Simulation summary

Task: estimate the PBEsol result for Ga3AlSb3As (No. 38).
Answer: formation energy -0.1 eV per atom

Q: What does rMS-RPBEl give for the (100) surface of CeCo2Ge2 (I4/mmm) (4.0 Å film) (remark: doubtful: it includes the strain energy of another functional's geometry)?
A: The surface energy per unit area is 1.3 J/m^2.

Task: estimate the HSE06 result for the (010) surface of Ta3WMo (C2/m) (9.1 Å film).
Answer: density of states within about 0.2 eV of the Fermi energy 0.596 states/eV per atom

Task: estimate the HSE06 result for Sc2SbSe (No. 166) (remark: doubtful: it includes the strain energy of another functional's geometry).
Answer: formation energy -1.4 eV per atom